Simulation summary

trigonal CaMnWO6 [P312]; HSE06 hybrid DFT; calculated E_gap: 3.8 eV
triclinic C18H14O2Se2 [P-1], under biaxial strain of -1.5% in the (010) plane; r2SCAN+D3(BJ); distance from C to its farthest first-shell neighbor: 1.417 Å; perpendicular strain ε⊥ along the (010) normal: 0.700 %
trigonal Li14MnCuO9 [P3], under biaxial strain of +3% in the (0001) plane; HSE06 hybrid DFT (remark: doubtful); calculated E_gap: 1.0 eV
ZrRu8 [I4/mmm]; PET-OMat-S (machine-learned potential); volume: 15 A^3/atom
Ti5Ga [Cmmm]; r2SCAN+SOC; volume: 17 A^3/atom
rhombohedral Li4NCl [R-3m]; PBE0@PBE; calculated E_gap: 3.5 eV
hexagonal BaAl2In2O7 [P63/m], pressure: 4.5 GPa; HSE06+BSE; n_BSE(589 nm): 1.847
trigonal V3MnGa2C2 [P-3m1], P-3m1 ordering, 17% unlike pairs; WC; total magnetic moment per atom: 0.3 μ_B/atom